Within hybrid DFT (HSE06), neutral hydrogen at an interstitial site in Pd₃Al (P4/mbm, #127) (supercell of 32 atoms) is found to have a density of states within about 0.4 eV of the Fermi energy of 0.324 states/eV per atom.